CsLa3CCl6 (space group C2/m) | r2SCAN+rVV10 | Bader volume averaged over Cs sites: 39.9 Å³ | Bader volume averaged over La sites: 22.1 Å³ | Bader volume averaged over C sites: 15.0 Å³ | Bader volume averaged over Cl sites: 33.0 Å³